Computed values

Compound	Symmetry	System	Theory	Result
MgSc2GeO6	P-3m1	-0.8% biaxial strain in the (0001) plane	SevenNet-l3i5 (machine-learned potential)	frequency of the lowest Γ-point optical mode (negative values denote imaginary frequencies) 46.07 cm-1
ordered Ba0.5Ca0.5Mo2O4	Amm2	-	PBEsol	frequency of the lowest Γ-point optical mode (negative values denote imaginary frequencies) 83.75 cm-1
RbLi2SeCl	I4mm	-	PBEsol	frequency of the lowest Γ-point optical mode (negative values denote imaginary frequencies) 61.89 cm-1; average high-frequency dielectric constant 3.398; static refractive index n(0) averaged over directions 1.843; birefringence (n_e − n_o) -0.054
Sc3C2	R-3m	on the lattice of Sc3N2	SevenNet-0 (machine-learned potential)	frequency of the lowest Γ-point optical mode (negative values denote imaginary frequencies) 138.6 cm-1
Sn5Ge4Si	Imm2	+2.25% shear strain between [001] and [100]	PET-MAD-S 1.6 (machine-learned potential)	frequency of the lowest Γ-point optical mode (negative values denote imaginary frequencies) 38.87 cm-1
ordered Rb0.5K2.5P	P3m1	-0.75% biaxial strain in the (0001) plane	HSE06	frequency of the lowest Γ-point optical mode (negative values denote imaginary frequencies) 52.45 cm-1
Ag2SnSe2Te	Cmc21	-	PBEsol	frequency of the lowest Γ-point optical mode (negative values denote imaginary frequencies) 20.37 cm-1
RuCuIr2	Fm-3m	-	PBEsol	frequency of the lowest Γ-point optical mode (negative values denote imaginary frequencies) 96.55 cm-1